Relaxed structures from a DFT study of the reaction O-Co(MeCp)* + H2O → O-Co(OH)* + MeCpH (co-reactant's ligand exchange; following O-H* + Co(MeCp)2 → O-Co(MeCp)* + MeCpH; the grafted Co is bonded to one O and one OH of the surface) on α-cristobalite SiO2(101) with 4.9 single silanols per nm²

They can include metastable forms and reference structures, such as a clean host or a free molecule. Learned potentials proposed many of the starting structures, and made any amorphous part.

A slab (C6CoH22O64Si32, net moment 1 μB), relaxed in r2SCAN+rVV10 with the first 40 atoms held:
125
Lattice="12.8567 0 0 -2.0524 12.6918 0 0 0 25" pbc="T T F"
H 7.08 2.814 6
H 3.353 5.987 6
H -0.375 9.16 6
H 8.755 12.333 6
H 1.73 0.184 6.474
H 10.859 3.357 6.474
H 7.132 6.53 6.474
H 3.405 9.703 6.474
O 5.86 1.102 7.332
O 2.133 4.275 7.332
O 11.262 7.448 7.332
O 7.535 10.621 7.332
Si 6.589 2.542 7.355
Si 2.862 5.715 7.355
Si -0.866 8.888 7.355
Si 8.264 12.061 7.355
Si 2.254 0.295 7.843
O 9.267 0.518 7.774
Si 11.383 3.467 7.843
O 5.539 3.691 7.774
Si 7.656 6.64 7.843
O 1.812 6.864 7.774
Si 3.929 9.813 7.843
O 10.941 10.037 7.774
O 0 2.816 7.898
O 9.129 5.989 7.898
O 5.402 9.162 7.898
O 1.675 12.335 7.898
Si 5.232 0.017 8.345
O 2.383 1.84 8.29
Si 1.505 3.19 8.345
O 11.512 5.013 8.29
Si 10.634 6.363 8.345
O 7.785 8.186 8.29
Si 6.907 9.536 8.345
O 4.058 11.358 8.29
O 7.806 2.577 8.414
O 4.078 5.75 8.414
O 0.351 8.923 8.414
O 9.481 12.096 8.414
Si 9.104 1.719 8.853
O 10.406 2.675 8.864
Si 5.377 4.89 8.854
O 6.679 5.847 8.864
Si 1.652 8.067 8.857
O 2.956 9.018 8.862
Si 10.781 11.238 8.853
O -0.778 12.197 8.862
O 5.274 0.695 9.798
O 1.517 3.82 9.832
O 10.646 6.999 9.827
O 6.905 10.172 9.83
O 5.18 4.306 10.348
O 8.917 1.147 10.357
O 1.474 7.514 10.366
O 10.587 10.662 10.35
O 1.71 11.707 11.11
Si 4.533 0.432 11.2
O -0.008 2.22 11.26
Si 0.835 3.605 11.275
O 9.15 5.371 11.251
Si 9.957 6.777 11.263
O 5.456 8.529 11.286
Si 6.238 9.945 11.277
O 3.515 1.648 11.496
O -0.137 4.855 11.597
O 8.955 8.003 11.584
O 5.217 11.155 11.613
Si 9.363 1.376 11.897
Si 5.615 4.512 11.895
Si 1.91 7.781 11.908
Si 11.07 10.897 11.881
O -0.314 10.317 12.141
O 10.824 0.768 12.194
O 7.096 3.932 12.167
O 3.368 7.156 12.216
O -1.704 12.472 12.231
O 5.697 0.487 12.332
O 9.471 2.944 12.261
O 5.712 6.081 12.26
O 2.031 9.343 12.264
Si 12.377 1.152 12.392
O 1.979 3.578 12.422
Si 8.641 4.323 12.386
O 11.107 6.792 12.402
Si 4.93 7.481 12.416
O 7.408 9.99 12.398
Si 1.238 10.761 12.37
Si 3.305 2.69 12.72
Si -0.4 5.966 12.746
Si 8.736 9.125 12.735
Si 4.948 12.325 12.694
O 8.291 0.591 12.835
O 4.565 3.707 12.827
O 0.836 7.004 12.848
O 10.01 10.113 12.833
O 1.581 11.576 13.693
O -0.217 1.802 13.864
O 8.882 5.002 13.85
O 5.222 8.119 13.888
H 3.274 0.907 14.066
O 3.014 1.848 14.079
O 4.564 11.619 14.149
H 0.699 1.751 14.171
H 9.791 4.961 14.178
O -0.731 5.237 14.166
H 6.151 8.102 14.16
O 8.383 8.394 14.152
H -0.319 4.384 14.337
H 8.771 7.526 14.31
H 5.187 10.952 14.46
H 0.078 8.865 14.772
Co 2.767 10.98 15.031
H 2.672 8.14 15.329
H -0.505 10.411 15.406
C 0.061 9.512 15.651
C 2.618 9.068 15.879
C 1.44 9.848 16.1
H -0.477 8.982 16.443
H 4.743 9.471 16.37
C 3.708 9.779 16.424
C 1.823 11.014 16.858
C 3.218 10.976 17.056
H 1.153 11.804 17.165
H 3.817 11.721 17.557

A slab (C6CoH22O64Si32, net moment 1 μB), relaxed in r2SCAN+rVV10 with the first 40 atoms held:
125
Lattice="12.8567 0 0 -2.0524 12.6918 0 0 0 25" pbc="T T F"
H 7.08 2.814 6
H 3.353 5.987 6
H -0.375 9.16 6
H 8.755 12.333 6
H 1.73 0.184 6.474
H 10.859 3.357 6.474
H 7.132 6.53 6.474
H 3.405 9.703 6.474
O 5.86 1.102 7.332
O 2.133 4.275 7.332
O 11.262 7.448 7.332
O 7.535 10.621 7.332
Si 6.589 2.542 7.355
Si 2.862 5.715 7.355
Si -0.866 8.888 7.355
Si 8.264 12.061 7.355
Si 2.254 0.295 7.843
O 9.267 0.518 7.774
Si 11.383 3.467 7.843
O 5.539 3.691 7.774
Si 7.656 6.64 7.843
O 1.812 6.864 7.774
Si 3.929 9.813 7.843
O 10.941 10.037 7.774
O 0 2.816 7.898
O 9.129 5.989 7.898
O 5.402 9.162 7.898
O 1.675 12.335 7.898
Si 5.232 0.017 8.345
O 2.383 1.84 8.29
Si 1.505 3.19 8.345
O 11.512 5.013 8.29
Si 10.634 6.363 8.345
O 7.785 8.186 8.29
Si 6.907 9.536 8.345
O 4.058 11.358 8.29
O 7.806 2.577 8.414
O 4.078 5.75 8.414
O 0.351 8.923 8.414
O 9.481 12.096 8.414
Si 9.103 1.718 8.857
O 10.406 2.673 8.865
Si 5.377 4.892 8.857
O 6.681 5.846 8.864
Si 1.651 8.069 8.858
O 2.958 9.016 8.862
Si 10.781 11.237 8.854
O -0.778 12.197 8.862
O 5.267 0.688 9.803
O 1.516 3.816 9.833
O 10.642 6.991 9.83
O 6.937 10.176 9.822
O 10.589 10.66 10.35
O 8.908 1.145 10.361
O 5.178 4.345 10.367
O 1.454 7.535 10.371
O 1.724 11.685 11.128
Si 4.539 0.414 11.21
O 5.482 8.494 11.229
O -0.01 2.203 11.253
Si 0.828 3.592 11.271
O 9.169 5.339 11.259
Si 9.959 6.756 11.268
Si 6.253 9.919 11.251
O 3.524 1.63 11.518
O -0.148 4.837 11.595
O 8.946 7.973 11.593
O 5.209 11.116 11.559
Si 9.343 1.345 11.91
Si 5.606 4.534 11.92
Si 1.898 7.78 11.913
Si 11.066 10.886 11.885
O -0.317 10.308 12.146
O 10.815 0.757 12.194
O 7.085 3.952 12.185
O 3.366 7.158 12.173
O -1.714 12.46 12.241
O 5.714 0.461 12.333
O 9.431 2.909 12.299
O 5.699 6.095 12.338
O 2.028 9.334 12.311
Si 12.367 1.141 12.389
O 1.972 3.565 12.418
Si 8.637 4.311 12.403
O 11.112 6.782 12.403
Si 4.917 7.504 12.392
O 7.402 9.966 12.389
Si 1.232 10.754 12.394
Si 3.301 2.687 12.726
Si -0.4 5.949 12.748
Si 8.73 9.103 12.737
Si 4.945 12.254 12.673
O 8.285 0.523 12.836
O 4.554 3.71 12.835
O 0.841 6.978 12.847
O 10.003 10.094 12.826
O 1.531 11.584 13.712
O 5.166 8.261 13.826
O -0.226 1.805 13.857
O 8.888 5.001 13.86
H 3.244 0.91 14.072
O 3.003 1.857 14.095
H 4.841 10.521 14.108
O 4.533 11.441 14.063
H 0.695 1.77 14.153
H 9.8 4.969 14.18
O -0.735 5.212 14.163
H 6.075 8.212 14.156
O 8.375 8.383 14.157
H -0.348 4.343 14.315
H 8.737 7.503 14.309
Co 2.754 11.479 15.137
H -0.463 10.865 15.729
H -0.368 12.61 15.986
C -0.109 11.639 16.411
H 1.704 9.31 16.596
C 1.357 11.527 16.637
C 2.11 10.304 16.715
H 4.068 0.971 16.795
C 2.274 12.615 16.822
H 4.294 9.943 16.936
C 3.469 10.637 16.886
C 3.57 12.074 16.941
H 4.489 12.635 17.024
H -0.652 11.533 17.355

A slab (C6CoH22O64Si32, net moment 1 μB), relaxed in r2SCAN+rVV10 with the first 40 atoms held:
125
Lattice="12.8567 0 0 -2.0524 12.6918 0 0 0 25" pbc="T T F"
H 7.08 2.814 6
H 3.353 5.987 6
H -0.375 9.16 6
H 8.755 12.333 6
H 1.73 0.184 6.474
H 10.859 3.357 6.474
H 7.132 6.53 6.474
H 3.405 9.703 6.474
O 5.86 1.102 7.332
O 2.133 4.275 7.332
O 11.262 7.448 7.332
O 7.535 10.621 7.332
Si 6.589 2.542 7.355
Si 2.862 5.715 7.355
Si -0.866 8.888 7.355
Si 8.264 12.061 7.355
Si 2.254 0.295 7.843
O 9.267 0.518 7.774
Si 11.383 3.467 7.843
O 5.539 3.691 7.774
Si 7.656 6.64 7.843
O 1.812 6.864 7.774
Si 3.929 9.813 7.843
O 10.941 10.037 7.774
O 0 2.816 7.898
O 9.129 5.989 7.898
O 5.402 9.162 7.898
O 1.675 12.335 7.898
Si 5.232 0.017 8.345
O 2.383 1.84 8.29
Si 1.505 3.19 8.345
O 11.512 5.013 8.29
Si 10.634 6.363 8.345
O 7.785 8.186 8.29
Si 6.907 9.536 8.345
O 4.058 11.358 8.29
O 7.806 2.577 8.414
O 4.078 5.75 8.414
O 0.351 8.923 8.414
O 9.481 12.096 8.414
Si 9.103 1.718 8.856
O 10.406 2.673 8.865
Si 5.377 4.892 8.858
O 6.681 5.846 8.864
Si 1.65 8.069 8.858
O 2.958 9.016 8.862
Si 10.781 11.237 8.854
O -0.778 12.198 8.862
O 5.262 0.684 9.805
O 1.516 3.817 9.833
O 10.638 6.992 9.83
O 6.943 10.177 9.82
O 8.904 1.145 10.36
O 5.18 4.347 10.368
O 1.454 7.537 10.372
O 10.594 10.661 10.352
Si 4.535 0.42 11.216
O 5.475 8.501 11.222
Si 6.25 9.925 11.243
O 1.716 11.694 11.152
O -0.013 2.208 11.252
Si 0.826 3.596 11.27
O 9.167 5.343 11.263
Si 9.956 6.761 11.269
O 3.526 1.641 11.52
O 5.208 11.126 11.537
O -0.151 4.842 11.59
O 8.943 7.977 11.596
Si 9.341 1.346 11.908
Si 5.605 4.542 11.921
Si 1.895 7.784 11.916
Si 11.065 10.89 11.889
O 10.813 0.759 12.19
O 7.083 3.958 12.192
O 3.365 7.162 12.175
O -0.32 10.313 12.163
O -1.716 12.466 12.24
O 5.715 0.468 12.334
O 9.426 2.909 12.297
O 5.7 6.104 12.334
O 2.025 9.336 12.316
Si 12.365 1.146 12.388
O 1.968 3.571 12.418
Si 8.636 4.313 12.407
O 11.11 6.787 12.403
Si 4.915 7.511 12.388
O 7.393 9.971 12.387
Si 1.229 10.756 12.416
Si 3.299 2.698 12.728
Si -0.403 5.951 12.746
Si 8.724 9.111 12.736
Si 4.944 12.254 12.661
O 8.285 0.52 12.836
O 4.55 3.724 12.837
O 0.84 6.978 12.848
O 9.994 10.103 12.825
O 1.533 11.572 13.742
O 5.167 8.276 13.819
O -0.236 1.811 13.856
O 8.891 4.997 13.865
O 4.533 11.419 14.038
H 3.242 0.924 14.083
O 3.006 1.87 14.099
H 6.081 8.238 14.14
H 4.823 10.491 14.06
H 0.678 1.758 14.169
H 9.807 4.972 14.177
O -0.741 5.209 14.158
O 8.362 8.395 14.157
H -0.355 4.339 14.306
H 8.734 7.521 14.32
Co 2.788 11.509 15.145
H 5.884 10.99 16.401
H 5.165 9.376 16.566
H 0.476 11.028 16.578
H 3.617 0.8 16.714
C 1.523 11.246 16.721
H 2.462 9.21 16.803
C 2.571 10.284 16.832
C 2.102 12.558 16.788
H 6.286 0.502 16.906
C 3.796 10.99 16.892
C 3.499 12.403 16.883
C 5.16 10.393 16.959
H 5.507 10.351 17.995

A slab (C6CoH22O64Si32, net moment 3 μB), relaxed in r2SCAN+rVV10 with the first 40 atoms held:
125
Lattice="12.8567 0 0 -2.0524 12.6918 0 0 0 25" pbc="T T F"
H 7.08 2.814 6
H 3.353 5.987 6
H -0.375 9.16 6
H 8.755 12.333 6
H 1.73 0.184 6.474
H 10.859 3.357 6.474
H 7.132 6.53 6.474
H 3.405 9.703 6.474
O 5.86 1.102 7.332
O 2.133 4.275 7.332
O 11.262 7.448 7.332
O 7.535 10.621 7.332
Si 6.589 2.542 7.355
Si 2.862 5.715 7.355
Si -0.866 8.888 7.355
Si 8.264 12.061 7.355
Si 2.254 0.294 7.843
O 9.266 0.518 7.774
Si 11.383 3.467 7.843
O 5.539 3.691 7.774
Si 7.656 6.64 7.843
O 1.812 6.864 7.774
Si 3.929 9.813 7.843
O 10.942 10.037 7.774
O 0 2.816 7.898
O 9.129 5.989 7.898
O 5.402 9.162 7.898
O 1.675 12.335 7.898
Si 5.232 0.017 8.345
O 2.383 1.84 8.29
Si 1.505 3.19 8.345
O 11.512 5.013 8.29
Si 10.634 6.363 8.345
O 7.785 8.186 8.29
Si 6.907 9.536 8.345
O 4.058 11.358 8.29
O 7.806 2.577 8.414
O 4.078 5.75 8.414
O 0.351 8.923 8.414
O 9.48 12.096 8.414
Si 9.105 1.719 8.854
O 10.407 2.674 8.865
Si 5.377 4.892 8.858
O 6.681 5.846 8.864
Si 1.651 8.069 8.86
O 2.958 9.016 8.862
Si 10.778 11.238 8.853
O -0.777 12.194 8.863
O 5.272 0.668 9.815
O 1.518 3.822 9.829
O 10.645 6.994 9.829
O 6.941 10.171 9.824
O 10.563 10.663 10.346
O 8.913 1.146 10.357
O 5.178 4.339 10.366
O 1.456 7.539 10.375
O 1.73 11.667 11.15
Si 4.553 0.392 11.229
O 0.021 2.186 11.249
O 9.172 5.339 11.249
O 5.482 8.488 11.228
Si 0.838 3.587 11.269
Si 9.964 6.755 11.266
Si 6.256 9.911 11.251
O 3.542 1.61 11.541
O -0.153 4.818 11.599
O 8.948 7.968 11.595
O 5.22 11.113 11.559
Si 9.363 1.352 11.9
Si 5.615 4.525 11.917
Si 1.899 7.77 11.921
Si 11.052 10.874 11.878
O -0.335 10.27 12.1
O 10.833 0.757 12.177
O 7.096 3.942 12.172
O 3.371 7.156 12.175
O -1.703 12.443 12.249
O 9.453 2.915 12.288
O 5.705 6.086 12.333
O 2.015 9.322 12.34
O 5.717 0.417 12.367
Si 12.386 1.131 12.387
O 1.993 3.574 12.403
Si 8.646 4.309 12.394
O 11.117 6.775 12.4
Si 4.924 7.495 12.393
O 7.4 9.955 12.394
Si 1.197 10.731 12.392
Si 3.309 2.686 12.731
Si -0.402 5.934 12.749
Si 8.728 9.093 12.743
Si 4.982 12.244 12.685
O 8.304 0.536 12.826
O 4.57 3.699 12.839
O 0.847 6.954 12.847
O 9.996 10.089 12.83
O 1.429 11.56 13.729
O 5.18 8.244 13.828
O -0.217 1.801 13.853
O 8.89 4.999 13.852
H 3.182 0.924 14.093
O 2.986 1.879 14.107
O 4.639 11.447 14.099
H 0.697 1.754 14.167
H 9.799 4.961 14.18
O -0.743 5.2 14.164
H 6.086 8.177 14.165
O 8.373 8.37 14.16
H 4.969 10.536 14.158
H -0.356 4.332 14.32
H 8.745 7.495 14.319
Co 2.71 11.522 15.107
H -0.568 11.554 15.798
H 1.634 0.447 16.566
H 4.139 1.245 16.746
C -0.19 12.079 16.679
C 4.326 0.186 16.843
C 1.944 10.613 16.94
C 1.277 11.868 16.851
H 6.55 0.079 16.993
H 1.465 9.645 16.954
C 3.346 10.852 17.029
C 3.546 12.261 16.968
H 4.112 10.101 17.154
H -0.745 11.708 17.544

A slab (C6CoH24O65Si32, net moment 1 μB), relaxed in r2SCAN+rVV10 with the first 40 atoms held:
128
Lattice="12.8567 0 0 -2.0524 12.6918 0 0 0 25" pbc="T T F"
H 7.08 2.814 6
H 3.353 5.987 6
H -0.375 9.16 6
H 8.755 12.333 6
H 1.73 0.184 6.474
H 10.859 3.357 6.474
H 7.132 6.53 6.474
H 3.405 9.703 6.474
O 5.86 1.102 7.332
O 2.133 4.275 7.332
O 11.262 7.448 7.332
O 7.535 10.621 7.332
Si 6.589 2.542 7.355
Si 2.862 5.715 7.355
Si -0.866 8.888 7.355
Si 8.264 12.061 7.355
Si 2.254 0.294 7.843
O 9.266 0.518 7.774
Si 11.383 3.467 7.843
O 5.539 3.691 7.774
Si 7.656 6.64 7.843
O 1.812 6.864 7.774
Si 3.929 9.813 7.843
O 10.942 10.037 7.774
O 0 2.816 7.898
O 9.129 5.989 7.898
O 5.402 9.162 7.898
O 1.675 12.335 7.898
Si 5.232 0.017 8.345
O 2.383 1.84 8.29
Si 1.505 3.19 8.345
O 11.512 5.013 8.29
Si 10.634 6.363 8.345
O 7.785 8.186 8.29
Si 6.907 9.536 8.345
O 4.058 11.358 8.29
O 7.806 2.577 8.414
O 4.078 5.75 8.414
O 0.351 8.923 8.414
O 9.48 12.096 8.414
Si 9.109 1.723 8.844
Si 10.779 11.237 8.85
O 10.408 2.679 8.863
Si 5.377 4.891 8.856
O 6.678 5.849 8.864
Si 1.648 8.065 8.854
O 2.957 9.014 8.865
O -0.776 12.193 8.864
O 5.273 0.633 9.832
O 1.544 3.841 9.821
O 10.662 7.013 9.82
O 6.894 10.155 9.84
O 8.945 1.148 10.344
O 1.428 7.493 10.347
O 10.559 10.66 10.34
O 5.194 4.314 10.357
O 0.118 2.155 11.219
O 9.155 5.387 11.217
Si 4.599 0.385 11.276
Si 0.888 3.58 11.265
Si 9.98 6.779 11.256
Si 6.267 9.955 11.311
O 1.769 11.669 11.284
O 5.475 8.542 11.362
O 3.588 1.612 11.566
O -0.148 4.771 11.607
O 8.986 8.002 11.598
O 5.275 11.182 11.666
Si 9.453 1.412 11.856
Si 5.66 4.508 11.897
Si 1.907 7.705 11.88
Si 11.1 10.852 11.855
O -0.301 10.209 12.033
O 10.906 0.778 12.13
O 7.143 3.916 12.143
O 3.373 7.05 12.081
O 9.567 2.984 12.199
O -1.636 12.421 12.234
O 5.76 6.077 12.277
O 2.058 9.25 12.286
O 5.766 0.446 12.404
Si 12.465 1.117 12.358
O 2.042 3.586 12.4
Si 8.685 4.328 12.355
O 11.134 6.755 12.391
Si 4.899 7.435 12.398
O 7.456 9.991 12.409
Si 1.221 10.648 12.446
Si 3.355 2.698 12.743
Si -0.393 5.9 12.743
O 8.391 0.675 12.824
O 4.622 3.705 12.846
O 0.865 6.906 12.835
Si 8.771 9.115 12.756
O 10.051 10.098 12.841
Si 5.078 12.363 12.757
O -0.153 1.793 13.824
O 8.92 4.994 13.824
O 4.982 8.024 13.924
O 1.403 11.312 13.874
O 3.013 1.916 14.131
H 3.306 0.994 14.204
H 0.758 1.75 14.15
H 9.829 4.962 14.153
O -0.734 5.181 14.167
O 8.439 8.397 14.179
H -0.374 4.298 14.309
H 8.795 7.515 14.33
H 5.868 8.148 14.286
O 4.922 11.742 14.264
H -1.111 9.041 14.501
H -1.464 11.805 14.73
H 3.633 9.084 14.849
H 5.692 11.818 14.832
H 3.733 10.62 14.86
O 3.276 9.87 15.294
Co 1.325 10.11 15.342
C -0.522 9.236 15.386
H 0.664 7.367 15.653
C -1.345 11.68 15.805
C 0.412 8.362 15.985
C -0.521 10.481 16.118
H 10.511 11.59 16.237
H -0.887 12.586 16.207
C 1.012 9.073 17.076
C 0.4 10.348 17.196
H 1.826 8.709 17.684
H 0.642 11.111 17.921

A slab (C6CoH24O65Si32, net moment 1 μB), relaxed in r2SCAN+rVV10 with the first 40 atoms held:
128
Lattice="12.8567 0 0 -2.0524 12.6918 0 0 0 25" pbc="T T F"
H 7.08 2.814 6
H 3.353 5.987 6
H -0.375 9.16 6
H 8.755 12.333 6
H 1.73 0.184 6.474
H 10.859 3.357 6.474
H 7.132 6.53 6.474
H 3.405 9.703 6.474
O 5.86 1.102 7.332
O 2.133 4.275 7.332
O 11.262 7.448 7.332
O 7.535 10.621 7.332
Si 6.589 2.542 7.355
Si 2.862 5.715 7.355
Si -0.866 8.888 7.355
Si 8.264 12.061 7.355
Si 2.254 0.294 7.843
O 9.266 0.518 7.774
Si 11.383 3.467 7.843
O 5.539 3.691 7.774
Si 7.656 6.64 7.843
O 1.812 6.864 7.774
Si 3.929 9.813 7.843
O 10.942 10.037 7.774
O 0 2.816 7.898
O 9.129 5.989 7.898
O 5.402 9.162 7.898
O 1.675 12.335 7.898
Si 5.232 0.017 8.345
O 2.383 1.84 8.29
Si 1.505 3.19 8.345
O 11.512 5.013 8.29
Si 10.634 6.363 8.345
O 7.785 8.186 8.29
Si 6.907 9.536 8.345
O 4.058 11.358 8.29
O 7.806 2.577 8.414
O 4.078 5.75 8.414
O 0.351 8.923 8.414
O 9.48 12.096 8.414
Si 9.109 1.722 8.847
Si 10.778 11.237 8.849
O 10.408 2.679 8.863
Si 5.376 4.89 8.858
O 6.679 5.848 8.864
Si 1.647 8.067 8.854
O 2.958 9.011 8.865
O -0.776 12.192 8.864
O 5.297 0.653 9.821
O 1.539 3.828 9.827
O 10.663 7.008 9.822
O 6.896 10.147 9.844
O 8.95 1.146 10.348
O 10.545 10.659 10.337
O 5.189 4.322 10.362
O 1.414 7.511 10.352
Si 4.607 0.367 11.248
O 0.107 2.145 11.236
O 9.171 5.363 11.217
O 1.797 11.638 11.186
Si 0.89 3.563 11.275
Si 9.984 6.763 11.258
Si 6.278 9.933 11.317
O 5.504 8.51 11.371
O 3.577 1.577 11.545
O -0.13 4.765 11.627
O 8.981 7.976 11.605
O 5.273 11.148 11.674
Si 11.098 10.84 11.848
Si 9.445 1.394 11.868
Si 5.649 4.493 11.908
Si 1.901 7.718 11.882
O -0.292 10.207 11.987
O 7.139 3.915 12.141
O 3.365 7.057 12.06
O 10.9 0.766 12.153
O 9.552 2.963 12.224
O -1.642 12.403 12.244
O 5.729 6.055 12.325
O 2.057 9.261 12.309
O 5.758 0.415 12.391
Si 12.461 1.099 12.374
O 2.047 3.552 12.407
Si 8.682 4.316 12.359
O 11.14 6.745 12.392
Si 4.887 7.428 12.411
O 7.472 9.982 12.41
Si 1.225 10.67 12.38
Si 3.356 2.65 12.736
O 8.38 0.643 12.824
O 4.624 3.655 12.842
Si -0.384 5.899 12.753
O 0.867 6.917 12.844
Si 8.78 9.095 12.761
O 10.069 10.068 12.838
Si 5.065 12.332 12.758
O -0.139 1.758 13.845
O 8.914 4.996 13.824
O 1.396 11.441 13.759
O 4.922 8.041 13.928
H 3.265 0.891 14.113
H 0.785 1.738 14.138
O 3.023 1.835 14.108
H 9.822 4.961 14.157
O -0.731 5.195 14.182
O 8.451 8.383 14.186
H 8.772 7.486 14.322
H 5.793 8.179 14.317
O 4.887 11.714 14.265
H -0.347 4.327 14.35
H -0.915 8.581 14.515
H 3.391 9.129 14.847
H 5.663 11.752 14.829
H 3.619 10.646 14.88
H -1.473 11.175 14.99
C -0.549 9.163 15.347
O 3.095 9.933 15.303
Co 1.16 10.351 15.281
C -0.841 10.544 15.598
C 0.379 8.751 16.324
H 0.851 7.781 16.38
H 1.747 0.407 16.638
C -0.149 10.966 16.78
C 0.625 9.863 17.209
C -0.216 12.321 17.399
H 1.317 9.864 18.039
H 0.674 12.53 17.992
H -1.085 12.407 18.058

A slab (C6CoH24O65Si32, net moment 1 μB), relaxed in r2SCAN+rVV10 with the first 40 atoms held:
128
Lattice="12.8567 0 0 -2.0524 12.6918 0 0 0 25" pbc="T T F"
H 7.08 2.814 6
H 3.353 5.987 6
H -0.375 9.16 6
H 8.755 12.333 6
H 1.73 0.184 6.474
H 10.859 3.357 6.474
H 7.132 6.53 6.474
H 3.405 9.703 6.474
O 5.86 1.102 7.332
O 2.133 4.275 7.332
O 11.262 7.448 7.332
O 7.535 10.621 7.332
Si 6.589 2.542 7.355
Si 2.862 5.715 7.355
Si -0.866 8.888 7.355
Si 8.264 12.061 7.355
Si 2.254 0.294 7.843
O 9.266 0.518 7.774
Si 11.383 3.467 7.843
O 5.539 3.691 7.774
Si 7.656 6.64 7.843
O 1.812 6.864 7.774
Si 3.929 9.813 7.843
O 10.942 10.037 7.774
O 0 2.816 7.898
O 9.129 5.989 7.898
O 5.402 9.162 7.898
O 1.675 12.335 7.898
Si 5.232 0.017 8.345
O 2.383 1.84 8.29
Si 1.505 3.19 8.345
O 11.512 5.013 8.29
Si 10.634 6.363 8.345
O 7.785 8.186 8.29
Si 6.907 9.536 8.345
O 4.058 11.358 8.29
O 7.806 2.577 8.414
O 4.078 5.75 8.414
O 0.351 8.923 8.414
O 9.48 12.096 8.414
Si 10.774 11.237 8.848
Si 9.105 1.72 8.85
O 10.408 2.675 8.864
Si 5.377 4.891 8.859
O 6.681 5.845 8.865
Si 1.65 8.07 8.862
O 2.96 9.014 8.862
O -0.776 12.188 8.866
O 5.319 0.651 9.817
O 1.53 3.797 9.844
O 10.661 6.998 9.826
O 6.92 10.166 9.831
O 8.911 1.148 10.348
O 10.506 10.662 10.331
O 5.179 4.336 10.367
O 1.453 7.561 10.386
O 1.77 11.631 11.123
Si 4.6 0.351 11.224
O 9.204 5.314 11.22
O 0.048 2.145 11.261
Si 0.879 3.537 11.295
Si 9.988 6.731 11.26
O 5.519 8.457 11.258
Si 6.274 9.891 11.277
O 3.573 1.57 11.494
O 8.962 7.927 11.606
O 5.233 11.073 11.641
O -0.096 4.775 11.651
Si 11.043 10.835 11.846
Si 9.378 1.351 11.884
Si 5.63 4.5 11.916
Si 1.9 7.785 11.932
O -0.342 10.209 11.963
O 10.841 0.724 12.134
O 7.122 3.933 12.147
O 3.371 7.166 12.17
O 9.495 2.912 12.28
Si 1.153 10.727 12.345
O -1.696 12.395 12.259
O 5.734 0.371 12.385
Si 12.389 1.084 12.381
O 2.03 3.476 12.435
Si 8.673 4.297 12.373
O 5.69 6.053 12.359
O 11.144 6.739 12.391
Si 4.927 7.474 12.412
O 1.997 9.33 12.39
O 7.442 9.93 12.395
Si 3.37 2.605 12.721
Si 5.022 12.235 12.745
O 8.316 0.57 12.818
O 4.61 3.64 12.839
Si -0.374 5.914 12.767
Si 8.751 9.052 12.753
O 10.032 10.036 12.833
O 0.86 6.953 12.86
O 1.231 11.643 13.649
O 8.906 5.007 13.825
H 3.11 0.73 13.854
O -0.254 1.737 13.861
O 5.145 8.205 13.859
O 3.167 1.697 14.066
H 0.625 1.626 14.242
H 9.809 4.96 14.168
O -0.728 5.215 14.196
H 6.052 8.201 14.196
O 8.415 8.331 14.175
H 4.773 10.595 14.247
O 4.824 11.56 14.224
H 8.718 7.423 14.288
H -0.319 4.366 14.391
H -0.136 8.883 14.572
H 10.922 10.956 15.158
H 3.521 12.266 15.242
H 4.446 0.642 15.316
C 0.338 9.31 15.446
Co 1.436 11.024 15.41
H 2.358 8.335 15.456
O 2.711 12.518 15.737
C 1.653 9.011 15.916
C -1.655 10.815 16.203
C -0.273 10.272 16.328
H 10.473 10.122 16.637
H -1.753 11.77 16.72
C 1.891 9.847 17.029
C 0.696 10.607 17.297
H 2.818 9.926 17.578
H 0.579 11.344 18.078
